Calculated properties

[hybrid DFT (HSE06)] K2PbSnAs2 (P3m1), (11-20) surface, 10.5 Å film: ionization potential = 3.7 eV
[HSE06+D3] Sn2S3Se (P-1), sheet, 1 layer: ionization potential = 7.1 eV
[DFT (LDA)] Sr2AuBi, (110) film, t ≈ 8 Å, outermost Bi atoms replaced with As: ionization potential = 3.2 eV
[vdW-DF3-opt2] AlNbO4 (C2/c), (010) surface, 10.1 Å film: ionization potential = 7.2 eV
[GAM] CoVS3 (P21/m, monoclinic), (100) surface, thickness t = 11.6 Å: ionization potential = 5.6 eV
[hybrid DFT (HSE06)] InAlSe2 (P-1), (110) surface, 14.1 Å film: ionization potential = 5.2 eV
[DFT (r2SCAN)] RbNa2TaSe4 (I-42m), (100) surface, 7.5 Å film: ionization potential = 6.0 eV
[DFT (LDA)] CsRbPdSe2 (Imm2, orthorhombic), (010) surface, thickness t = 19.0 Å: ionization potential = 4.0 eV